Computed values

Compound	Symmetry	Functional	Volume [A^3/atom]
Cu2MgMn3O8 (copper magnesium manganese oxide)	R-3m, No. 166	r2SCAN+rVV10	9.9
Li2PdH6 (lithium palladium hydride)	Fm-3m, No. 225	r²SCAN	8.3